Simulation summary

Calculations on the (111) intrinsic stacking fault in a random fcc Cu$_{0.667}$Zn$_{0.333}$ alloy (no segregation) with r2SCAN (remark: this method missed its lab check) yield a fault energy γ of -9.8 mJ/m². With LDA on r2SCAN geometries, we obtain for the (111) CTB in InP in F-43m (rotation twin, 3% compression along the plane normal, enthalpy at that constant normal stress) (remark: not checked against measurements) a planar fault energy of 14.2 mJ/m². With LDA on r2SCAN geometries, we obtain for the antiphase boundary on (110) in AlAs in F-43m (after sliding sideways from the ideal structure, under 3% tensile strain along the plane's normal, counting the work against that constant stress) (remark: not checked against measurements) a planar fault energy of 844 mJ/m². With LDA on r2SCAN geometries, we obtain for the twin lamella three spacings thick on (111) in SiC in F-43m (both faces together) (remark: not checked against measurements) a planar fault energy of -25.6 mJ/m². With HSE06 on r2SCAN geometries, we obtain for the (0001) I3 (T2) stacking fault in GaN in P6$_3$mc (remark: not checked against measurements) a planar fault energy of 68.7 mJ/m². With RPBE on r2SCAN geometries, we obtain for the intrinsic I$_1$ fault on the (0001) plane in Re in P6$_3$/mmc (ε$_{xx}$ = ε$_{yy}$ = −2%, with x and y in the plane) (remark: not checked against measurements) a planar fault energy of 66.4 mJ/m². Calculations on the superlattice intrinsic stacking fault on (111) in TiAl in P4/mmm (with a shift of 1/6[11-2], under 2% compressive biaxial strain in the plane) with RPBE on r2SCAN geometries (remark: the same calculation in r2SCAN missed its lab check) yield a planar fault energy of 185 mJ/m². Calculations on the anti-phase boundary on the (110) plane in ZnS in F-43m (translated parallel to the fault from the ideal position, 2×10²⁰ valence-band holes per cm³) with r2SCAN (remark: not checked against measurements) yield a planar fault energy of 2439 mJ/m².